First-principles data

formula; space group; method; remark; ΔE_f [eV/atom]
Mg4ZnSTe2Se2; P1; PBEsol; -; -0.96
TaCoNi; I4mm; r²SCAN; doubtful: it includes the strain energy of another functional's geometry; -0.17
MgHf4In5; P4/mmm; HSE06; doubtful: it includes the strain energy of another functional's geometry; -0.20
Co3PtAl4; R3; PET-OMat-S (machine-learned potential); -; -0.57
Cs2HfCl4Br2; C2/m; TM; doubtful: it includes the strain energy of another functional's geometry; -2.07
Ni4Al; Imma; r²SCAN; -; -0.26
Sc4C2SSe; P-6m2; r²SCAN; -; -1.52
Sc2Au3In; P-3m1; HSE06; doubtful: it includes the strain energy of another functional's geometry; -0.75
Zr2Se3Te; C2/m; PET-OMAD-S (machine-learned potential); doubtful: it includes the strain energy of another functional's geometry; -1.23
LaRuIrP2; P4/nmm; PET-OMAD-S (machine-learned potential); -; -1.06
HfTe2Cl2; C2/m; MACE-MPA-0 (machine-learned potential); doubtful: it includes the strain energy of another functional's geometry; -1.18
PtAgO2; C2/m; r²SCAN; -; -0.43